Simulation summary

We ran r²SCAN+rVV10 on NaEuCl4 in P2/c and found that its density of states effective mass for electrons is 4.1 m0, its effective density of states in the conduction band at 300 K is 2.1e+20 per cm³, its CB1–CB2 separation within the CBM spin channel is 0.05 eV, its energy distance to the bottom of the conduction band of opposite spin is 4.09 eV, its hole effective mass mp* is 2.9 m0 and its hole density-of-states effective mass is 2.4 m0.
We ran r2SCAN on Rb₃K₂PuO₆ in C2/m and found that its density of states effective mass for electrons is 15 m0, its effective density of states in the conduction band at 300 K is 1.4e+21 per cm³, its CB1–CB2 separation within the CBM spin channel is 0.00 eV, its energy distance to the bottom of the conduction band of opposite spin is 0.17 eV, its hole effective mass mp* is 6.6 m0 and its hole density-of-states effective mass is 8.6 m0.
We ran r²SCAN+rVV10 on C₁₂H₁₀Cl₂HgN₂ in P1̄ and found that its density of states effective mass for electrons is 3.8 m0, its effective density of states in the conduction band at 300 K is 1.9e+20 per cm³, its energy of the next conduction band above the lowest one is 0.24 eV, its hole effective mass mp* is 3.3 m0, its hole density-of-states effective mass is 7.2 m0 and its 300 K effective density of valence-band states NV is 4.8e+20 per cm³.
We ran r²SCAN+rVV10 on SrSb₂S₄ in Cmcm and found that its density of states effective mass for electrons is 0.26 m0, its effective density of states in the conduction band at 300 K is 3.4e+18 per cm³, its energy of the next conduction band above the lowest one is 0.12 eV, its hole effective mass mp* is 0.38 m0, its hole density-of-states effective mass is 0.40 m0 and its 300 K effective density of valence-band states NV is 6.5e+18 per cm³.
We ran r2SCAN on Cu₃PSe₂S₂ in Pmn2₁ and found that its density of states effective mass for electrons is 0.31 m0, its effective density of states in the conduction band at 300 K is 4.4e+18 per cm³, its energy of the next conduction band above the lowest one is 0.14 eV, its hole effective mass mp* is 0.91 m0, its hole density-of-states effective mass is 1.5 m0 and its 300 K effective density of valence-band states NV is 4.8e+19 per cm³.
When BaGa2O4 in Ama2 is calculated with r2SCAN, the density of states effective mass for electrons is 0.39 m0, the effective density of states in the conduction band at 300 K is 6.1e+18 per cm³, the energy of the next conduction band above the lowest one is 1.79 eV, the hole effective mass mp* is 3.1 m0, the hole density-of-states effective mass is 4.4 m0 and the 300 K effective density of valence-band states NV is 2.3e+20 per cm³.
We ran r²SCAN+rVV10 on Fr4US5 in I4 and found that its density of states effective mass for electrons is 28 m0, its effective density of states in the conduction band at 300 K is 3.8e+21 per cm³, its energy of the next conduction band above the lowest one is 0.14 eV, its hole effective mass mp* is 8.8 m0, its hole density-of-states effective mass is 8.0 m0 and its 300 K effective density of valence-band states NV is 5.7e+20 per cm³.
We ran r2SCAN on ErCu₃O₂(SeO₃)₂Cl in Pmmn and found that its density of states effective mass for electrons is 3.0 m0, its effective density of states in the conduction band at 300 K is 1.3e+20 per cm³, its CB1–CB2 separation within the CBM spin channel is 0.00 eV, its energy distance to the bottom of the conduction band of opposite spin is 1.57 eV, its hole effective mass mp* is 2.0 m0 and its hole density-of-states effective mass is 1.7 m0.
We ran r²SCAN+rVV10 on CsPBr₃ in P1̄ and found that its density of states effective mass for electrons is 1.1 m0, its effective density of states in the conduction band at 300 K is 3.1e+19 per cm³, its energy of the next conduction band above the lowest one is 0.64 eV, its hole effective mass mp* is 1.2 m0, its hole density-of-states effective mass is 1.7 m0 and its 300 K effective density of valence-band states NV is 5.4e+19 per cm³.
When Mg₃Ti₂VN₆ in P1̄ is calculated with r2SCAN, the density of states effective mass for electrons is 3.8 m0, the effective density of states in the conduction band at 300 K is 1.9e+20 per cm³, the CB1–CB2 separation within the CBM spin channel is 0.06 eV, the hole effective mass mp* is 1.8 m0, the hole density-of-states effective mass is 5.6 m0 and the 300 K effective density of valence-band states NV is 3.4e+20 per cm³.
When C₁₈H₁₄N₄O₂S in P1̄ is calculated with r²SCAN+rVV10, the density of states effective mass for electrons is 8.8 m0, the effective density of states in the conduction band at 300 K is 6.6e+20 per cm³, the energy of the next conduction band above the lowest one is 0.07 eV, the hole effective mass mp* is 5.8 m0, the hole density-of-states effective mass is 6.5 m0 and the 300 K effective density of valence-band states NV is 4.2e+20 per cm³.
When AgTiF₆ in P1̄ is calculated with r2SCAN, the density of states effective mass for electrons is 17 m0, the effective density of states in the conduction band at 300 K is 1.8e+21 per cm³, the CB1–CB2 separation within the CBM spin channel is 2.64 eV, the hole effective mass mp* is 9.2 m0, the hole density-of-states effective mass is 10 m0 and the 300 K effective density of valence-band states NV is 7.9e+20 per cm³.
When K2OsCdH6 in P-3m1 is calculated with r2SCAN, the density of states effective mass for electrons is 2.1 m0, the effective density of states in the conduction band at 300 K is 7.4e+19 per cm³, the energy of the next conduction band above the lowest one is 0.53 eV, the hole effective mass mp* is 5.9 m0, the hole density-of-states effective mass is 16 m0 and the 300 K effective density of valence-band states NV is 1.6e+21 per cm³.
We ran r²SCAN+U+rVV10 on Rb₂CaMnI₆ in R3̄ and found that its density of states effective mass for electrons is 2.5 m0, its effective density of states in the conduction band at 300 K is 9.8e+19 per cm³, its CB1–CB2 separation within the CBM spin channel is 0.02 eV, its hole effective mass mp* is 2.7 m0, its hole density-of-states effective mass is 5.8 m0 and its 300 K effective density of valence-band states NV is 3.5e+20 per cm³.
When MgCdSe2 in P3m1 is calculated with r²SCAN+rVV10, the density of states effective mass for electrons is 0.14 m0, the effective density of states in the conduction band at 300 K is 1.3e+18 per cm³, the energy of the next conduction band above the lowest one is 2.89 eV, the hole effective mass mp* is 1.7 m0, the hole density-of-states effective mass is 3.6 m0 and the 300 K effective density of valence-band states NV is 1.7e+20 per cm³.
When Rb₂PaNp₃O₁₂ in P1 is calculated with r2SCAN, the density of states effective mass for electrons is 8.9 m0, the effective density of states in the conduction band at 300 K is 6.6e+20 per cm³, the CB1–CB2 separation within the CBM spin channel is 0.03 eV, the energy distance to the bottom of the conduction band of opposite spin is 0.04 eV, the hole effective mass mp* is 16 m0 and the hole density-of-states effective mass is 7.1 m0.